Crystal & Symmetry & Method & Cell volume per atom [Å3/atom] \\
\hline
Fe2Ni3Ir2 & C2/m & DFT-r2SCAN & 12.2 \\
Ba5SrLa2Fe4O15 & Cc & r2SCAN+U & 15.8 \\
RbTl5Br6 & C2/m & r2SCAN+rVV10 & 36.6 \\
Mn2NbV3(PO4)6 & P1 & r2SCAN+U & 12.6 \\
Gd2CI & P63/mmc & DFT-r2SCAN & 23.6 \\
CaNiCN & P4/nmm & DFT-r2SCAN & 11.0 \\
PtCuZn3Sn2 & P63/mmc & DFT-r2SCAN & 17.6 \\
C14H9CuNO5 & P21 & r2SCAN+rVV10 & 9.4 \\
Cs3PmU2S6 & C2/m & r2SCAN+rVV10 & 30.3 \\
BaPtBiAs & Cmcm & r2SCAN+rVV10 & 26.9 \\
CuMn5Te8 & F-43m & r2SCAN+rVV10 & 26.6 \\
Sc3RhGaAl2Sn2 & Amm2 & DFT-r2SCAN & 19.4 \\
BaSm2FeS5 & I4/mcm & DFT-r2SCAN & 22.8 \\
RbCaZrF7 & Cmcm & DFT-r2SCAN & 16.4 \\
La8Rh3Ir2 & C2/m & DFT-r2SCAN & 31.6 \\
Ca2SiS8O28 & P21/c & DFT-r2SCAN & 13.3 \\
Cu3Pt4O12 & Im-3 & DFT-r2SCAN & 10.7 \\
Ti2Co3Ge2 & R3m & DFT-r2SCAN & 13.1 \\
AcSiS3 & P21/c & r2SCAN+rVV10 & 24.5 \\
Rb3Li2VF9 & C2/m & r2SCAN+U & 14.8 \\
HfPN3 & C2/c & DFT-r2SCAN & 10.8 \\
Cu3NbTe3Se & R3m & r2SCAN+rVV10 & 24.9 \\
PuZrAs2 & R-3m & DFT-r2SCAN & 22.6 \\
MoZnSn4 & I4/mcm & DFT-r2SCAN & 22.1 \\
LiZnInCl6 & P-31c & DFT-r2SCAN & 22.3 \\
ZrVAl & Amm2 & DFT-r2SCAN & 17.6 \\
CuMgF6 & P312 & DFT-r2SCAN & 10.9 \\
Cs2LiGdAt6 & Fm-3m & r2SCAN+rVV10 & 45.7 \\
Sc6PdIn2 & P-62m & DFT-r2SCAN & 22.8 \\
Cs2PuBr4 & I4/mmm & r2SCAN+rVV10 & 43.1 \\
C14H38N4NiO10 & P-1 & r2SCAN+rVV10 & 7.8 \\
LaYGe3 & Cmcm & DFT-r2SCAN & 23.6 \\